First-principles data

Formula & Symmetry & Theory & Remark & Energy of mixing ΔE$_{mix}$ (reference states: ZrTi$_2$V and ZrMn$_2$V, both in space group P4/mmm) [meV atom⁻¹] \\
\hline
Zr4Ti7MnV4 & I4mm & MACE-MPA-0 (machine-learned potential) & doubtful: the cell and its end members may not have kept one structure & 0.003 \\